Simulation summary

GaN (gallium nitride), complex formed by a Fe dopant on a Ga site and a N monovacancy (FeGa–VN), charge +2, spin 2, about Cs symmetry, nucleus: Ga with 4 N at 1.94 to 1.96 Å, 3.2 Å from the atom with the most spin, mean of 2 alike / r²SCAN on HSE06 geometries (remark: the isotropic part lacks core polarization; in a test radical the isotropic part was over 25% off the all-electron value) / gallium-69 contact hyperfine constant 14.0 MHz / axial hyperfine coupling constant b of ⁶⁹Ga (with A∥ = a + 2b) 1.48 MHz